- clean Cu(111), C atom (bonded to H and C, and to 3 Cu of the surface; one of 2 alike) of intact adsorbed C2H2, coverage 1.14 per nm²: PBEsol ΔSCF on r²SCAN+rVV10 geometries (remark: not checked against measurements) C 1s CLS (ref. C bonded to H and C in gaseous C2H2, work function of the adsorbate-free surface added) -2.74 eV